DFT results

Crystal & Space group & Functional & Result \\
\hline
Y$_6$NiIn$_2$ & #189 & DFT (r2SCAN) & magnetic moment at the Ni site 0.11 Bohr magnetons; magnetic moment at the In site -0.08 Bohr magnetons \\
Ca$_3$RuO$_6$ & #14 & DFT (r2SCAN) & magnetic moment at the Ru site 1.11 Bohr magnetons \\
HfCuAu & #107 & DFT (r2SCAN) & magnetic moment at the Hf site 0.14 Bohr magnetons \\
FePd$_2$Cu$_5$ & #55 & DFT (r2SCAN) & magnetic moment at the Fe site 3.36 Bohr magnetons; magnetic moment at the Pd site 0.16 Bohr magnetons \\
Mn$_2$Ti$_2$O$_7$ & #12 & r2SCAN+U & magnetic moment at the Mn site 3.45 Bohr magnetons; magnetic moment at the Ti site 0.04 Bohr magnetons \\
Mo$_2$O$_3$F & #63 & r2SCAN+U & magnetic moment at the F site 0.04 Bohr magnetons \\
HfFeCo$_2$ & #166 & DFT (r2SCAN) & magnetic moment at the Co site 1.51 Bohr magnetons \\
SrLaRh$_2$O$_6$ & #31 & DFT (r2SCAN) & magnetic moment at the Rh site 0.27 Bohr magnetons \\
ScNiRu$_2$B & #123 & DFT (r2SCAN) & magnetic moment at the Ni site 0.06 Bohr magnetons; magnetic moment at the Ru site 0.10 Bohr magnetons \\
Co$_6$AlSi & #123 & DFT (r2SCAN) & magnetic moment at the Al site -0.06 Bohr magnetons; magnetic moment at the Si site -0.05 Bohr magnetons \\
Rb$_4$NpPu$_3$S$_8$ & #166 & r2SCAN+rVV10 & magnetic moment at the Np site 3.64 Bohr magnetons; magnetic moment at the Pu site 4.77 Bohr magnetons \\
CrFeGe2 & P21 & DFT (r2SCAN) & magnetic moment at the Cr site 2.02 Bohr magnetons; magnetic moment at the Fe site 2.33 Bohr magnetons \\
Cd$_2$Fe$_2$O$_7$ & #227 & r2SCAN+U & magnetic moment at the Fe site 2.87 Bohr magnetons \\
LiReF6 & R-3 & DFT (r2SCAN) & magnetic moment at the Re site 0.93 Bohr magnetons; magnetic moment at the F site 0.06 Bohr magnetons \\
KAg2CuCl6 & P1 & r2SCAN+U+rVV10 & magnetic moment at the Cu site 0.58 Bohr magnetons \\
NbVO$_4$ & #20 & r2SCAN+U & magnetic moment at the V site 1.54 Bohr magnetons \\